Formula	Space group	Case	Theory	Remark	Result
MgO	Fm-3m	P on O's site, neutral, 1 unpaired electron	r2SCAN	-	smallest eigenvalue of the on-site force-constant matrix of P 18.3 eV/Å²; middle eigenvalue of the on-site force-constant matrix of P 22.3 eV/Å²; largest eigenvalue of the on-site force-constant matrix of P 22.3 eV/Å²
monoclinic HfO2	#14	P_Hf defect, q = +1, with off-site relaxation of the phosphorus atom	HSE06	-	smallest eigenvalue of the on-site force-constant matrix of P 45.2 eV/Å²; middle eigenvalue of the on-site force-constant matrix of P 59.2 eV/Å²; largest eigenvalue of the on-site force-constant matrix of P 69.4 eV/Å²
cubic In2O3	-	P_O defect, q = +1, with off-site relaxation of the phosphorus atom	PBEsol	-	smallest eigenvalue of the on-site force-constant matrix of P 9.2 eV/Å²; middle eigenvalue of the on-site force-constant matrix of P 19.1 eV/Å²; largest eigenvalue of the on-site force-constant matrix of P 23.8 eV/Å²
c-BN	-	P_i defect, charge state +1	r2SCAN	-	smallest eigenvalue of the on-site force-constant matrix of P 35.9 eV/Å²; middle eigenvalue of the on-site force-constant matrix of P 45.0 eV/Å²; largest eigenvalue of the on-site force-constant matrix of P 49.3 eV/Å²
gallium nitride (GaN)	-	P_Ga defect, charge state +2	r2SCAN	-	smallest eigenvalue of the on-site force-constant matrix of P 35.8 eV/Å²; middle eigenvalue of the on-site force-constant matrix of P 36.7 eV/Å²; largest eigenvalue of the on-site force-constant matrix of P 36.7 eV/Å²
ZnInGaO4	R3m	P on O's site, ordered model, (3 Ga + 1 Zn)-coordinated O site, charge -1	PBEsol	its small supercell probably lowers the symmetry	smallest eigenvalue of the on-site force-constant matrix of P 11.6 eV/Å²; middle eigenvalue of the on-site force-constant matrix of P 20.8 eV/Å²; largest eigenvalue of the on-site force-constant matrix of P 20.8 eV/Å²
zinc-blende InAs	F-43m	P on In's site, charge +2	PBEsol	the host's gap nearly or wholly closes in this functional	isotropic on-site force constant of P 9.5 eV/Å²